First-principles data

## O vacancy in a TiN(001)/monoclinic HfO2(010)/TiN(001) stack, 3-fold Hf-coordinated site in m-HfO2, 6.5 Å from the electrode's outermost plane at interface 1, 9.4×10¹³ cm⁻²
r2SCAN results
remark: one site in one model; not checked against measurements
formation energy with EF at the electrode Fermi level, relative to O2 molecules: 6.58 eV
scavenging reaction energy, this site's O to an inner N site of the electrode with the N pushed interface-ward or into the interface, negative if favorable: 6.67 eV
energy change on transferring O from this site to a pre-existing N vacancy in the gate metal (negative if favorable): 2.01 eV
reaction energy for moving this site's oxygen atom to the nearer interface (negative = exothermic): 0.46 eV